Simulation summary

MoUB4 (#65), NSP calculation by r2SCAN → enthalpy of formation -0.54 eV/atom
CsCrBr2Cl (P3121) by r2SCAN → enthalpy of formation -1.57 eV/atom
Rh2Er6CaPo2 (#44) by r2SCAN → enthalpy of formation -0.86 eV/atom
KTl2GaF6 (C2/m) by r²SCAN+rVV10 → enthalpy of formation -2.63 eV/atom
BiCs4SbCl12 (#123) by r²SCAN+rVV10 → enthalpy of formation -1.73 eV/atom
Pt3Mg2Sr (#191) by r2SCAN → enthalpy of formation -0.83 eV/atom
NiCaGe (#62) by r2SCAN → enthalpy of formation -0.54 eV/atom
GaPt3Sc2 (#164) by r2SCAN → enthalpy of formation -1.11 eV/atom
Si2O5H2 (#36) by r²SCAN+rVV10 → enthalpy of formation -2.35 eV/atom [expt.: Si2O5H2 (phase not stated): formation enthalpy -499.2 kcal/mol (298 K)]
Cr2SiB2 (P63/mmc), no spin by r2SCAN → enthalpy of formation -0.15 eV/atom
W2NaO6 (#71) by r²SCAN+U → enthalpy of formation -2.22 eV/atom
InTa3 (#223) by PBE → enthalpy of formation 0.14 eV/atom
LaPdZn4Ga2 (P4/mmm) by r2SCAN → enthalpy of formation -0.44 eV/atom
LuSiH4Cl3 (#148) by PBE0 → enthalpy of formation -1.09 eV/atom
Be2Mo2Zr (#127) by r2SCAN → enthalpy of formation -0.10 eV/atom
AgSrSi3 (#107) by r2SCAN → enthalpy of formation -0.18 eV/atom
ordered Ba0.5Sr0.5At2 (#6) by r2SCAN → enthalpy of formation -1.74 eV/atom
FeMg2Rb4Cl11 (#38) by r²SCAN+U+rVV10 → enthalpy of formation -1.95 eV/atom
AlPdKBr6 (#2) by r²SCAN+rVV10 → enthalpy of formation -1.12 eV/atom
MnVB2O6 (#2) by r²SCAN+rVV10 → enthalpy of formation -2.53 eV/atom
TeOCl2Br2 (#1) by r2SCAN → enthalpy of formation -0.48 eV/atom
Sn3As2 (#164) by r2SCAN → enthalpy of formation 0.02 eV/atom
GaBeBS4 (#82) by HSEsol → enthalpy of formation -0.77 eV/atom
NaFeCrF6 (P1) by PBE → enthalpy of formation -2.43 eV/atom